Calculated properties

1. triclinic CdHg<sub>3</sub>Zn<sub>2</sub>Se<sub>6</sub> (space group P1, #1): CAM-B3LYP (remark: doubtful: it includes the strain energy of another functional's geometry) ΔH<sub>mix</sub> relative to Cd<sub>2</sub>ZnSe<sub>3</sub> (Imm2) and Hg<sub>2</sub>ZnSe<sub>3</sub> (Imm2) 0.220 meV per atom